rhombohedral Al2NP [#160] was studied in DFT-PBE, where its a-axis length equals 3.481 Å, its lattice parameter c equals 17.50 Å, its mass density equals 2.685 g/cm³, its mean nearest-neighbour (NN) spacing equals 2.041 Å and its mean shortest distance from Al to any other atom equals 1.994 Å.